Calculated properties

Q: What does r2SCAN+rVV10 give for a substrate-free ultrathin film of anatase-type TiO2 (parent space group I41/amd, (101) orientation, 6 cation layers) (2 Gd_Ti and 1 V_O in a bare 2×1 cell of 39 Å², dopants in the first subsurface cation layer) (remark: not checked against measurements)?
A: The solution energy (taking up bixbyite Gd2O3 and giving off rutile TiO2) is 0.734 eV per Gd and the change on doping in the vacuum-level step (face near the dopants minus far face) is -0.49 eV.

Task: estimate the r2SCAN on r2SCAN+rVV10 geometries result for a free-standing (001) film of 6 cation layers cut from antipolar orthorhombic (Pbca) Hf0.5Zr0.5O2 (indexed on a 10.0 × 5.2 × 5.1 Å cell, Hf and Zr in alternate planes, bare, doped with 2 Gd for Hf and 1 O vacancy per 53 Å² cell, dopants in the middle layers) (remark: not checked against measurements; the doped film is only metastable; includes a rearrangement of a face).
Answer: solution energy (taking up bixbyite Gd2O3 and giving off monoclinic HfO2) 0.276 eV per Gd and magnitude of the change on doping in the vacuum-level step 0.50 eV

Task: estimate the r2SCAN+rVV10 result for a free-standing (101) slab of tetragonal (P42/nmc) ZrO2 with 6 cation layers (indexed on a 3.6 × 3.6 × 5.2 Å cell, with 2 H2O taken up on each face, doped with 2 Gd for Zr and 1 O vacancy per 45 Å² cell, dopants in the second cation layer) (remark: not checked against measurements; includes a lasting rearrangement of the host).
Answer: solution energy (taking up bixbyite Gd2O3 and giving off monoclinic ZrO2) -0.348 eV per Gd

Q: What does LDA on r2SCAN+rVV10 geometries give for an unsupported 6-cation-layer (010) slab cleaved from ferroelectric o-HfO2 (Pca21) (polar axis c, 2×1 cell, bare, doped with 2 Gd for Hf and 1 O vacancy per 53 Å² cell, dopants in the outermost cation layer at the face with the higher vacuum level before doping) (remark: not checked against measurements)?
A: The solution energy (taking up bixbyite Gd2O3 and giving off monoclinic HfO2) is -0.363 eV per Gd and the change on doping in the vacuum-level step (face with the higher vacuum level before doping minus face with the lower vacuum level before doping) is -1.74 eV.